DFT results

Q: What does DFT-r2SCAN give for MnNb3S6 [P6322]?
A: The heat of formation is -1.32 eV per atom.

Q: What does DFT-r2SCAN give for ThFe5Al7 [Imm2]?
A: The D_calc is 6.00 g/cm³, the decomposition energy ΔEd (compound minus competing phases) is 2 meV per atom, the cohesive energy is 4.51 eV per atom and the density of states at the Fermi level is 0.42 per eV per atom.

Task: estimate the r²SCAN+rVV10 result for thallium antimony telluride (TlSbTe₂) [R-3m, #166].
Answer: G-modulus 22 GPa and Young's modulus (Y) 54 GPa

Q: What does the study of a defect (r²SCAN, against HSE06's band edges) give for a vacancy on the oxygen sublattice in NdIO₅ [C2/c, #15]?
A: The defect formation energy (DFE) with EF at the center of the band gap, under defect-favoring growth conditions is 0.77 eV and the E_form (lowest-energy defect site, midgap EF, growth conditions favouring the defect) is 0.74 eV.